formula  system  method  remark  result
amorphous In-Ga-O (In:Ga = 3:1)  -  r²SCAN  a learned potential made the glass; not checked against measurements  mean electron effective mass 0.209 m_e
amorphous mixed oxide of indium, gallium and zinc in the atomic proportions 4:1:1  In atom (neighbours O at 2.14, 2.18, 2.19, 2.22, 2.24 and 2.38 Å; nearest metal Zn at 3.00 Å; 4.98 Å from the defect) at an O vacancy (charge +1; the missing O was bonded to 2 In and 1 Ga; nearest metals In at 1.5 Å, Ga at 2.6 Å, In at 2.7 Å, Zn at 3.2 Å and In at 4.7 Å)  LAK on r2SCAN geometries  a learned potential made the glass; this form is never the stable one in HSE06  net s spin on the atom (in its PAW sphere) 0.002 electrons; net p spin on the atom (in its PAW sphere) 0.001 electrons; net d spin on the atom (in its PAW sphere) 0.001 electrons
C at the Σ5 (210)[001] symmetric tilt grain boundary in fcc Rh  1.24 solute atoms per nm²  r²SCAN  this method missed its lab check  segregation energy from its most stable site in bulk Rh (negative if bound) (most stable site) -1.05 eV
amorphous mixed oxide of indium, gallium and zinc in the atomic proportions 2:2:1  In atom (with a share of the trapped electrons; neighbours O at 2.17, 2.18, 2.23, 2.27 and 2.60 Å; nearest metal Ga at 2.61 Å; 3.3 Å from the defect) at interstitial H (charge -1; as a hydroxyl; nearest metals Ga at 2.3 Å, In at 2.6 Å, In at 2.7 Å, Ga at 2.7 Å and In at 2.9 Å)  LAK on r2SCAN geometries  such values missed their lab check, which had only other elements; a learned potential made the glass; the structure isn't a minimum in HSE06; metals trap two of the electrons, and in HSE06 such forms are almost never as stable as charge +1  quadrupole coupling C_Q of ¹¹⁵In -186 MHz; field-gradient asymmetry η 0.56
MoF6 adsorbed on Co(0001), with a full layer of H in fcc hollows  coverage 1.19 per nm², intact  rev-vdW-DF2  not checked against measurements  adsorption energy (negative if bound) -0.49 eV
CO2 on Al/Ni-terminated NiAl(110) in the presence of preadsorbed CO (8.5 × 10¹⁴ cm⁻²)  A = 0.94 nm²  RPBE//rev-vdW-DF2  the same calculation in rev-vdW-DF2 missed its lab check on clean surfaces  adsorption energy (negative if bound) 0.14 eV
step in which adsorbed MoHOCl3 and adsorbed H react to give adsorbed MoOCl3 and adsorbed H2 on Mo(110)  -  rev-vdW-DF2  this method puts whole depositions too far uphill  reaction energy (each species adsorbed separately) 0.46 eV
rock salt ZnO with Be on 16.7% of the cation sites  stress-free, one quasi-random Zn40Be8O48 cell  GGA-PBEsol  the same calculation in r2SCAN+rVV10 missed its lab check  energy relative to the wurtzite phase 305.4 meV per formula unit
adsorbed CH3CHCH2 on Ru(0001)  -  rev-vdW-DF2  this method missed its lab check  adsorption energy (negative if bound) -1.45 eV; formation energy (against CH4(g) and H2(g)) 1.38 eV
clean amorphous HfO2  reaction [C4H9S]* + MoO2Cl2 → Cl* + [C4H9S]MoO2Cl at a full inhibitor layer of butanethiol (bound by BuSH → C4H9S* + H*; 0.8 per nm²), supercell area of 1.19 nm²  r2SCAN+rVV10  not checked against measurements; an unconfirmed saddle; one patch of a glass that a learned potential made  transition-state energy (relative to the separated reactants) -1.17 eV; activation barrier (from the adsorbed state) 1.35 eV
electron-induced heterolytic cleavage SiHFBrI → SiFBrI⁺ + H⁻ in the gas phase  -  ωB97M-V//ωB97X-D3(BJ)  not checked against measurements  thermochemical threshold energy at 0 K 10.72 eV
solid Os(C7H8)(C6H8) (C7H8 has SMILES Cc1ccccc1, C6H8 has SMILES C1=CCCC=C1)  molecular solid, P-1, 2 f.u. per primitive cell, assumed isostructural with the ruthenium analogue  r2SCAN-D4//rev-vdW-DF2  the same calculation in rev-vdW-DF2 missed its lab check on differences between like compounds  static sublimation energy (no vibrations) 95.2 kJ/mol; sublimation enthalpy at 298 K 89.6 kJ/mol; D4 dispersion part of the static sublimation energy 63.3 kJ/mol
HF adsorbed on Mo/Si-terminated tetragonal MoSi2(110)  -  optB88-vdW//rev-vdW-DF2  the same calculation in rev-vdW-DF2 missed its lab check on binding energies  harmonic free energy of adsorption at 10 Pa (200 °C) 0.62 eV; harmonic free energy of adsorption at 10 Pa (300 °C) 0.82 eV; harmonic free energy of adsorption at 10 Pa (400 °C) 1.02 eV
amorphous In-Ga-Zn oxide (In:Ga:Zn = 2:1:1)  O atom (neighbours Ga at 1.86 Å (which has 4 O), Ga at 1.90 Å (4 O), In at 2.26 Å (6 O); 2.5 Å from the defect) at interstitial H (charge -1; as H on metal; nearest metals Ga at 1.7 Å, Ga at 1.7 Å, Ga at 2.8 Å, Ga at 3.1 Å and Zn at 3.3 Å)  HSE06 on r2SCAN geometries  such values missed their lab check; a learned potential made the glass; usually not the lowest form at this charge  quadrupole coupling C_Q of ¹⁷O 4.82 MHz; field-gradient asymmetry η 0.29
insertion reaction GaF3 + SiF2 → Ga(SiF3)F2 in the gas phase  -  PW6B95-D3(BJ)//ωB97X-D3(BJ)  -  reaction enthalpy at 298 K -230.4 kJ/mol
TiN(001)/monoclinic ZrO2(010)/TiN(001) capacitor with excess oxygen (5.5 atoms/nm²)  Ti atom (bonded to 2 O at 1.91 to 1.95 Å and 5 N at 2.07 to 2.59 Å; 0.4 Å outside the electrode's outer plane) in a stack  r²SCAN  one small model of the interface  Bader charge of Ti (ground state) 2.15 e